non-crystalline InGaZnO₄, O atom (bonded to 3 Ga at 1.86 to 2.00 Å), defect-free quenched configuration #4 by HSE06 on r2SCAN geometries (remark: such values missed their lab check; a learned potential made the glass) -> ¹⁷O quadrupole coupling C_Q (eQV_zz/h) 3.67 MHz